Simulation summary

When tetragonal NbW7 [P4/mmm] is calculated with PBEsol, the V/N is 16 Å^3/atom. We ran PBEsol on cubic radium oxide [F-43m] and found that its V/N is 28 Å^3/atom. When orthorhombic W2CoAg [Pmm2] (at 4 GPa) is calculated with r2SCAN, the V/N is 14 Å^3/atom. When orthorhombic MoCo [Pmma] is calculated with r2SCAN, the V/N is 13 Å^3/atom. We ran SevenNet-l3i5 (machine-learned potential) on monoclinic Au6In5 [C2/m] (-4.5% uniaxial strain along [100]) and found that its V/N is 22 Å^3/atom. When trigonal InGa5P2Sb4 [P3m1] is calculated with PBEsol, the V/N is 27 Å^3/atom. We ran SevenNet-0 (machine-learned potential) on tetragonal Ba2CdF6 [I4/mmm] and found that its V/N is 18 Å^3/atom. When monoclinic AsFCl2 [Cm] is calculated with PET-MAD-S 1.6+D3(BJ) (machine-learned potential) (remark: doubtful: it relaxed to a cell whose proportions differ from the given one's by over 8%), the V/N is 26 Å^3/atom.